DFT results

SiGeN2O (Cc); DFT-PBE; mean distance from Ge to its 4 nearest neighbours: 1.826 Å; mean distance from Si to its 4 nearest neighbours: 1.720 Å